DFT results

Crystal	Space group	Functional	Result
C16H8F2N2O2	No. 14	r2SCAN+rVV10	average QTAIM charge of C 0.30 e; average QTAIM charge of H 0.21 e; average QTAIM charge of O -1.20 e; average QTAIM charge of N -1.33 e; average QTAIM charge of F -0.70 e
AlB2-type scandium diboride	-	r2SCAN	average QTAIM charge of Sc 1.60 e; average QTAIM charge of B -0.80 e
CoMnSe4	No. 10	r2SCAN+rVV10	average QTAIM charge of Co 0.57 e; average QTAIM charge of Mn 1.10 e; average QTAIM charge of Se -0.42 e
SrLaGe4	No. 119	r2SCAN	average QTAIM charge of Sr 1.38 e; average QTAIM charge of La 1.49 e; average QTAIM charge of Ge -0.72 e